First-principles data

HSE06 gives interstitial H near the interface of pseudomorphic Si on Si0.75Ge0.25(001) (d = 4.1 Å into Si from interface 1, 2-fold Si coordination for q = +1, 1-fold for q = -1) (remark: one site in one model; this method missed its lab check) a Fermi-contact term A_iso for Si-29, atom of highest spin density, q = 0 of -117.5 MHz.